Computed values

(2×1)-reconstructed Ge(100) surface with each dimer atom capped by one H, reacted InMe3 (split into C2H6In (on Ge) and CH3 (on Ge)), coverage 0.78 per nm² by r2SCAN on r2SCAN+rVV10 geometries (remark: other products may be lower) => ΔE_vac relative to the adsorbate-free surface -0.39 eV
pristine (010) facet of β-phase Ga2O3, reacted Si2H6 (split into H5Si2 (on O) and H (on Ga)), coverage 0.73 per nm² by r2SCAN on r2SCAN+rVV10 geometries (remark: the surface is metastable, as it has a lower form; other products may be lower) => ΔE_vac relative to the adsorbate-free surface -0.56 eV